1. amorphous Zr77Nb23 oxide: r²SCAN+rVV10 (remark: a learned potential made the glass; this method failed its lab check; its conductivities tend to be low) Allen-Feldman thermal conductivity (600 K) 1.18 W/(m K)
2. amorphous Ti51W22Si15Nb12 oxide: r²SCAN+rVV10 (remark: a learned potential made the glass; this method failed its lab check; its conductivities tend to be low) Allen-Feldman thermal conductivity (600 K) 0.984 W/(m K)